Calculated properties

| Formula | Symmetry | System | lab value | Functional | Heat of formation [eV/atom] |
|---|---|---|---|---|---|
| zinc-blende cobalt(II) oxide | F-43m, No. 216 | - | CoO (cubic, Fm-3m): formation enthalpy = -239.3 kJ/mol (298 K) | r2SCAN+U+rVV10 | -1.19 |
| Ta2O | P21/c, No. 14 | no spin | - | r2SCAN+rVV10 | -1.38 |
| YFeRhSi2 | P4/nmm, No. 129 | - | - | r2SCAN meta-GGA | -0.87 |
| Cd3Cr8GeS16 | P-4m2, No. 115 | - | - | r2SCAN meta-GGA | -0.95 |
| ZrRuF8 | C2/m | - | - | r2SCAN+rVV10 | -2.96 |
| rock-salt indium antimonide | - | no spin | InSb (F-43m): formation enthalpy = -30.5 kJ/mol (298.15 K) | r2SCAN+rVV10 | -0.06 |
| Zr2P4O11F6 | P21/m | - | - | r2SCAN+rVV10 | -3.00 |
| niobium(III) oxide | P4, No. 75 | - | - | r2SCAN meta-GGA | -2.51 |
| CsScS2 | C2/c, No. 15 | - | - | HSE06 hybrid DFT | -1.79 |
| Hf2GeO6 | Pbcn | - | - | r2SCAN meta-GGA | -3.10 |
| Ni3AlSn | Pm | - | - | r2SCAN meta-GGA | -0.36 |
| SrBiVO5 | P1, No. 1 | - | - | r2SCAN+rVV10 | -2.53 |
| GaSn2Sb | R3m, No. 160 | - | - | r2SCAN+rVV10 | -0.06 |
| Sr2YAlO5 | P21/c, No. 14 | - | - | r2SCAN meta-GGA | -3.37 |
| SrB2O3(OH)2 | P21/c, No. 14 | - | - | optB86b-vdW | -2.31 |
| La7B | P2/m, No. 10 | - | - | r2SCAN meta-GGA | -0.10 |
| Li13Ti15C135 | Cmmm | - | - | r2SCAN meta-GGA | -0.16 |
| magnesium hexafluorosilicate | R-3, No. 148 | - | - | r2SCAN+rVV10 | -3.65 |
| Li3Te2 | P-1, No. 2 | - | - | r2SCAN meta-GGA | -1.02 |
| LaMgTiN3 | Cc, No. 9 | - | - | r2SCAN meta-GGA | -1.54 |
| Ag2TaSbO6 | C2/m, No. 12 | - | - | r2SCAN+rVV10 | -1.72 |
| Hf3Si5 | Cmcm, No. 63 | no spin | - | r2SCAN meta-GGA | -0.63 |
| MoMnC | Pna21, No. 33 | - | - | r2SCAN meta-GGA | -0.05 |
| CaCuSnS2 | P4/nmm, No. 129 | - | - | r2SCAN meta-GGA | -0.81 |
| Cs2Cu3SbF11 | Pm | - | - | r2SCAN+U | -2.34 |
| TiNb2O5 | P1, No. 1 | - | - | r2SCAN+U | -2.80 |
| BaLaMnF7 | I4mm | - | - | r2SCAN+U | -3.69 |
| K3BI6 | C2/m, No. 12 | - | - | r2SCAN meta-GGA | -1.03 |
| bismuth antimonide | R-3m, No. 166 | - | - | r2SCAN+D4 | 0.03 |
| KCaGd2Y3O5Cl6 | Cm | - | - | r2SCAN meta-GGA | -3.09 |
| YCoIn2 | Imma, No. 74 | - | - | r2SCAN meta-GGA | -0.37 |
| Rb13Fe17O32 | P1, No. 1 | - | - | r2SCAN+U | -1.72 |